DFT results

formula	space group	system	theory	remark	result
LaGa$_{3}$O$_{6}$	C2	no spin	r2SCAN	-	V/N 12.1 Å^3/atom
orthorhombic SiS$_{2}$(100) slab	Ibam	-	r2SCAN	-	E$_{surf}$ 0.03 J/m2
Mn$_{3}$Fe$_{4}$F$_{18}$	I-43m	-	r2SCAN+U+rVV10	-	heat of formation -2.61 eV/atom
CrV2O7	I-4m2	(101) surface	r2SCAN	perhaps lowered by a distortion	E$_{surf}$ 0.26 J/m2